| formula | space group | functional | size of the spin polarisation at Fermi level [%] |
|---|---|---|---|
| B2 MnNi | Pm-3m | r2SCAN | 40 |